First-principles data

Compound  Case  Method  Shortest distance from the molecule's H to the surface's Ru [Å]  Shortest Ru(molecule)–Ru(surface) distance [Å]  h(Ru) of the precursor above the uppermost heavy atom of the unperturbed layer [Å]  Adsorbate net charge from Bader analysis [e]
clean Ru(0001) surface  bis(ethylcyclopentadienyl)ruthenium adsorbed on a full inhibitor layer of trimethoxy(propyl)silane (bound by Si(nPr)(OMe)3 → SiC6H15O3* + ½ H2; 1.9 per nm²), less one molecule per cell,, 1.57 nm² cell  r2SCAN+rVV10  1.79  2.51  -3.2  -0.33